formula, system, method, remark, result
an isolated pair of neutral N and Cu atoms, "lowest electronic state found, head-on collision, by centre-of-mass energy", scalar-relativistic LDA, not checked against measurements, internuclear separation at closest approach for E = 1000 eV 0.3693 Å; internuclear separation at closest approach for E = 3000 eV 0.2287 Å
two-atom system of uncharged C and Au in free space, "lowest electronic state found, head-on collision, vs. center-of-mass energy", scalar-relativistic Hartree-Fock, not checked against measurements, internuclear separation at closest approach for E = 3 eV 1.498 Å; internuclear separation at closest approach for E = 10 eV 1.300 Å; internuclear separation at closest approach for E = 30 eV 1.091 Å; internuclear separation at closest approach for E = 100 eV 0.859 Å; internuclear separation at closest approach for E = 300 eV 0.660 Å; internuclear separation at closest approach for E = 1000 eV 0.4527 Å